Simulation summary

Ag2Pd(SO4)2 (space group No. 2) was studied in r2SCAN meta-GGA, where its electron DOS effective mass equals 10 m₀, its effective density of states for electrons at room temperature equals 8.1e+20 cm^-3, its E_CB2 − E_CB1 equals 2.04 eV, its hole effective mass equals 4.4 m₀, its valence-band density-of-states effective mass equals 7.5 m₀ and its N_v at room temperature equals 5.1e+20 cm^-3.